DFT results

Q: What does r2SCAN+D3(BJ)-ATM give for a (010)-oriented MoIr5 surface in C2/m (3.8 Å slab)?
A: The surface energy is 3.5 J/m^2.

Q: What does PBEsol+SOC give for a (100)-oriented PuMn2Si2 surface in I4/mmm (3.8 Å slab) (remark: doubtful)?
A: The surface energy is 2.3 J/m^2.

Q: What does PET-OMat-S (machine-learned potential) give for a (10-10)-oriented HfPtGe surface in P-62m (5.8 Å slab)?
A: The surface energy is 1.8 J/m^2.

Q: What does PBEsol give for a (110)-oriented ZrTiPdIn surface in P4mm (10.6 Å slab)?
A: The surface energy is 1.5 J/m^2.